First-principles data

According to HSE06, a neutral interstitial copper atom (Cu_i) in tetragonal Ca2H4Pd (I4/mmm, tetragonal) (35-atom host supercell, chemical potentials taken from the elemental phases) (remark: doubtful: it includes the strain energy of another functional's geometry) has an energy of formation of 1.3 eV.
At the r2SCAN level, Au substituting for Cu (site 2 of 2) in MgCu2Zn10 (P-1) (1 in 4) (remark: doubtful: the k-mesh, or the interpolation on it, may be too coarse) shows a cell length a of 5.128 angstrom, a unit cell dimension b of 6.463 angstrom and a c of 6.707 angstrom.